Simulation summary

## Pca2₁ ZrO2 with 6.25% Ti on the cation sites, ε = +1% (biaxial), (111) film, Zr30Ti2O64 SQS supercell, uniform P reversal along the tetragonal-mediated path
LDA results
remark: not checked against measurements
polarization switching barrier: 37.2 meV per formula unit
E_reversed − E_initial (dopants fixed in place): 4.4 meV per formula unit
P_s = ΔP/2 along the c axis: 53.8 μC cm⁻²

## polar orthorhombic (Pca21) ZrO2 with Mg on 9.38% of the cation sites and compensating vacancies on 4.69% of the O sites, zero stress, one Zr29Mg3O61 SQS supercell, best unconstrained minimum-energy path found for switching 32 f.u.
PBEsol results
remark: not checked against measurements; a more distorted form of the stress-free polar phase is lower; its saddle is one of uniform reversal
polarization switching barrier: 13.7 meV per formula unit

## wurtzite AlN with In on 16.7% of the cation sites, with the dopants confined to every second basal plane, stress-free, Al40In8N48 cell, uniform polarization reversal through the layered hexagonal structure
r2SCAN+rVV10 results
remark: not checked against measurements
polarization switching barrier: 334.2 meV per formula unit
E_reversed − E_initial (dopants fixed in place): 0.1 meV per formula unit
P_s = ΔP/2 along the c axis: 131.5 μC cm⁻²

## polar orthorhombic (Pca21) HfO2 with Sr on 3.12% of the cation sites and compensating vacancies on 1.56% of the O sites, (001) epitaxial film, biaxial strain of -3%, alloy modelled by one Hf31SrO63 SQS, spatially uniform switching where the spacer layers turn polar and the polar layers turn into spacers
HSE06 on r2SCAN+rVV10 geometries results
remark: not checked against measurements
polarization switching barrier: 82.4 meV per formula unit

## Sn-doped, O-deficient polar orthorhombic Pca2_1 ZrO2 with Sn on 6.25% of cation sites and uncompensated vacancies on 3.12% of O sites, zero external stress, one special quasi-random Zr30Sn2O62 cell, domain-wall-free switching with interchange of the spacer and polar layers
r2SCAN+rVV10 results
remark: not checked against measurements
polarization switching barrier: 55.9 meV per formula unit
E_reversed − E_initial (dopants fixed in place): 43.0 meV per formula unit
P_s = ΔP/2 along the c axis: 48.1 μC cm⁻²

## polar orthorhombic (Pca21) ZrO2 with In on 12.5% of the cation sites and Nb on 12.5% of the cation sites, stress-free, one quasi-random Zr24In4Nb4O64 cell, lowest unconstrained path found for polarization reversal in 32 formula units
LDA results
remark: not checked against measurements
polarization switching barrier: 28.2 meV per formula unit

## wurtzite GaN co-doped with Mg (4.17% of cation sites) and Nb (2.08% of cation sites), zero stress, one Ga45Mg2NbN48 SQS supercell, best unconstrained minimum-energy path found for switching 48 f.u.
r2SCAN+rVV10 results
remark: not checked against measurements
polarization switching barrier: 115.2 meV per formula unit

## polar orthorhombic (Pca21) Hf0.5Zr0.5O2 with Al on 6.25% of the cation sites, Si on 3.12% of the cation sites and compensating vacancies on 1.56% of the O sites, stress-free, one quasi-random Zr15Hf14Al2SiO63 cell, lowest unconstrained path found for polarization reversal in 32 formula units
r2SCAN results
remark: not checked against measurements; the polar phase is strongly distorted
polarization switching barrier: 16.6 meV per formula unit

## wurtzite AlN co-doped with Ca (12.5% of cation sites) and Si (12.5% of cation sites), zero stress, single Al36Ca6Si6N48 SQS, homogeneous polarization switching via the nonpolar h-BN-like phase
r2SCAN results
remark: not checked against measurements
polarization switching barrier: 284.0 meV per formula unit
E_reversed − E_initial (dopants fixed in place): -6.8 meV per formula unit
P_s = ΔP/2 along the c axis: 129.5 μC cm⁻²

## Pca2₁ Hf0.5Zr0.5O2 with 6.25% Ce on the cation sites, (001) epitaxial film, biaxial strain of +2%, alloy modelled by one Hf15Zr15Ce2O64 SQS, spatially uniform switching where the spacer layers turn polar and the polar layers turn into spacers
r2SCAN+rVV10 results
remark: not checked against measurements; the path passes a structure below both polar states
polarization switching barrier: 17.2 meV per formula unit

## polar orthorhombic (Pca21) HfO2 with Sc on 12.5% of the cation sites and compensating vacancies on 3.12% of the O sites, fully relaxed, one Hf28Sc4O62 SQS, uniform shift-across (SA) switching path through Pbcm, O passing through the cation planes
PBEsol results
remark: not checked against measurements
polarization switching barrier: 159.3 meV per formula unit
E_reversed − E_initial (dopants fixed in place): 6.7 meV per formula unit
P_s = ΔP/2 along the c axis: 69.4 μC cm⁻²

## wurtzite ZnO with Ca on 4.17% of the cation sites, stress-free, one quasi-random Zn46Ca2O48 cell, uniform polarization reversal through the layered hexagonal structure
PBEsol results
remark: not checked against measurements
polarization switching barrier: 113.6 meV per formula unit
E_reversed − E_initial (dopants fixed in place): 0.0 meV per formula unit
P_s = ΔP/2 along the c axis: 83.9 μC cm⁻²

## polar orthorhombic (Pca21) Hf0.5Zr0.5O2 with Al on 6.25% of the cation sites and compensating vacancies on 1.56% of the O sites, ε = -1% (biaxial), (001) film, Hf15Zr15Al2O63 SQS supercell, uniform P reversal along the tetragonal-mediated path
PBEsol results
remark: not checked against measurements; the tetragonal structure is distorted
polarization switching barrier: 51.4 meV per formula unit
E_reversed − E_initial (dopants fixed in place): 37.2 meV per formula unit
P_s = ΔP/2 along the c axis: 48.3 μC cm⁻²

## wurtzite GaN with Ca on 12.5% of the cation sites and Hf on 12.5% of the cation sites, stress-free, one quasi-random Ga36Ca6Hf6N48 cell, uniform polarization reversal through the layered hexagonal structure
r2SCAN results
remark: not checked against measurements
polarization switching barrier: 288.2 meV per formula unit
E_reversed − E_initial (dopants fixed in place): -2.5 meV per formula unit
P_s = ΔP/2 along the c axis: 118.3 μC cm⁻²

## wurtzite GaN with Zn on 12.5% of the cation sites and Zr on 12.5% of the cation sites, stress-free, one quasi-random Ga36Zn6Zr6N48 cell, lowest unconstrained path found for polarization reversal in 48 formula units
HSE06 on r2SCAN+rVV10 geometries results
remark: not checked against measurements
polarization switching barrier: 83.3 meV per formula unit

## Hf0.5Zr0.5O2:(Gd,Ta) in the polar Pca2₁ phase, on 12.5% and 12.5% of cation sites respectively, zero external stress, one special quasi-random Hf12Zr12Gd4Ta4O64 cell, domain-wall-free switching with interchange of the spacer and polar layers
PBEsol results
remark: not checked against measurements; another path to the same state is lower
polarization switching barrier: 70.4 meV per formula unit